{"formula": "Cu2InAlSe4", "sg": "No. 82", "xc": "r2SCAN shifted to the HSE06 gap", "calculated offset of the absorption onset above the band gap [eV]": 0.03, "photon energy at which the direct absorption coefficient reaches 10 μm⁻¹ [eV]": 2.57, "absorption coefficient at 589 nm from direct transitions [per μm]": 5.7, "maximum theoretical PV efficiency for a 0.5-micrometer-thick absorber (direct absorption only) [%]": 30.9}
{"formula": "LiLaCd2O4", "sg": "No. 63", "xc": "r²SCAN", "electronic band gap at the r2SCAN level without SOC [eV]": 2.23}